Computed values

crystal  space group  expt.  theory  crystallographic density D_x [g/cm3]
cubic RuMnCrSb  F-43m  -  DFT (r2SCAN)  8.94
Bi2MoO6  I-42m  Bi2MoO6 (γ''): density 7.85 g/cm³ (X-ray density, X-ray diffraction)  DFT (r2SCAN)  7.20